DFT results

Q: What does r2SCAN meta-GGA give for a complex of lithium incorporated on the gallium sublattice and zinc incorporated on the gallium sublattice (LiGa–ZnGa) in gallium(III) nitride (total magnetic moment 1 μB for q = -2 and 0 μB for q = -3) (remark: the pair isn't bound at some charges; such values missed their lab check)?
A: The Franck–Condon energy EFC in final charge state -2, from the ground-state geometry of initial charge state -3 is 0.43 eV, the S (q = -2, from the q = -3 geometry) is 10, the effective mode energy in charge state -2, one-dimensional -2/-3 configuration coordinate is 34 meV, the Franck–Condon energy EFC in final charge state -3, from the ground-state geometry of initial charge state -2 is 0.57 eV, the S (q = -3, from the q = -2 geometry) is 12 and the effective mode energy in charge state -3, one-dimensional -2/-3 configuration coordinate is 42 meV.

Q: What does r2SCAN meta-GGA give for a complex of substitutional antimony and a native silicon interstitial (Sb_Si–Si_i) in silicon (total magnetization 0 μB (charge +1) and 1 μB (charge 0), defect in a metastable atomic configuration at charges +1 and 0) (remark: such values missed their lab check)?
A: The Franck–Condon energy EFC in final charge state +1, from the ground-state geometry of initial charge state 0 is 0.06 eV, the S (q = +1, from the q = 0 geometry) is 3.3, the effective mode energy in charge state +1, one-dimensional +1/0 configuration coordinate is 19 meV, the Franck–Condon energy EFC in final charge state 0, from the ground-state geometry of initial charge state +1 is 0.06 eV, the S (q = 0, from the q = +1 geometry) is 3.0 and the effective mode energy in charge state 0, one-dimensional +1/0 configuration coordinate is 19 meV.

Q: What does r2SCAN meta-GGA give for Sn on Hf's site next to interstitial H in monoclinic HfO2 (P21/c) (net spin 1 μB at charge 0 and 0 μB at charge -1, in a metastable form at charge -1) (remark: one charge is never the lowest (negative U); such values missed their lab check)?
A: The Franck–Condon energy EFC in final charge state 0, from the ground-state geometry of initial charge state -1 is 1.11 eV, the S (q = 0, from the q = -1 geometry) is 22, the effective mode energy in charge state 0, one-dimensional 0/-1 configuration coordinate is 44 meV, the Franck–Condon energy EFC in final charge state -1, from the ground-state geometry of initial charge state 0 is 1.01 eV, the S (q = -1, from the q = 0 geometry) is 21 and the effective mode energy in charge state -1, one-dimensional 0/-1 configuration coordinate is 42 meV.

Task: estimate the HISS result for manganese incorporated on the zirconium sublattice (MnZr) in monoclinic zirconium dioxide (total magnetic moment 4 μB for q = +1 and 3 μB for q = 0) (remark: the spin is unsure; such values missed their lab check).
Answer: Franck–Condon energy EFC in final charge state +1, from the ground-state geometry of initial charge state 0 1.32 eV, S (q = +1, from the q = 0 geometry) 35, effective mode energy in charge state +1, one-dimensional +1/0 configuration coordinate 33 meV, Franck–Condon energy EFC in final charge state 0, from the ground-state geometry of initial charge state +1 1.32 eV, S (q = 0, from the q = +1 geometry) 35 and effective mode energy in charge state 0, one-dimensional +1/0 configuration coordinate 33 meV